DFT results

amorphous InGaZnO_x (In/Ga/Zn molar ratio 5/1/3), nearest metal to an H on metal at an O vacancy holding two H (charge 0)
functional: LAK ΔSCF on r²SCAN geometries
remark: not checked against measurements; a learned potential made the glass; some sites include a lasting rearrangement of the glass
In 3d core-level shift (CLS) averaged over 8 In sites and referenced to the mean In binding energy in the defect-free film: 0.02 eV
In 3d CLS (min. of 8 In sites, site BE minus average In BE in the defect-free film): -0.61 eV
highest indium 3d binding-energy shift among the 8 sites occupied by indium, with that element's mean in the defect-free film taken as zero: 0.62 eV
1σ scatter in ΔEB(In 3d) over 8 sites where the atom is In: 0.40 eV
site-averaged indium 3d core-electron binding energy shift (ΔCEBE) for the 4 sites bonded to 4 oxygen and 1 hydrogen atoms, relative to the indium mean in the defect-free film: 0.08 eV
site-averaged indium 3d core-electron binding energy shift (ΔCEBE) for the 3 sites bonded to 5 oxygen and 1 hydrogen atoms, relative to the indium mean in the defect-free film: -0.15 eV

Ge on Ir's site in amorphous Ir45Ta55, mean over sites
functional: r2SCAN
remark: not checked against measurements; a learned potential made the glass; only 2 sites gave a value
E_sub with μ_Ge and μ_Ir set to the bulk elements: 0.85 eV

aluminum nitride, iridium-for-aluminum substitution, charge 0, spin 1, about C3v symmetry, nucleus: Al with 4 N at 1.85 to 1.89 Å, 3.16 Å from the atom with the most spin, mean of 6 alike
functional: HSE06
²⁷Al nuclear quadrupole coupling constant (NQCC): -2.86 MHz
quadrupole asymmetry parameter: 0.29
net unpaired spin inside the atomic Voronoi polyhedron: 0.019 electrons
PAW-sphere s spin population of the atom: 0.002 electrons
p-orbital spin population in the atom's PAW sphere: 0.002 electrons
d-projected spin magnetization within the atom's PAW sphere: 0.005 electrons

interstitial H near the interface of Al2O3 on In-terminated InP(001), 1.5 Å into the InP from interface 2, the lower cation-terminated (001) face of InP against Al2O3, bonded to 1 P at charge +1, bonded to 2 In at charge -1, Fermi level at the VBM of InP, against H2 molecules
functional: HISS
remark: one site in one model; not checked against measurements
formation energy of the defect with charge q = +1: -0.91 eV
formation energy of the defect with charge q = 0: 1.15 eV
formation energy of the defect with charge q = -1: 2.90 eV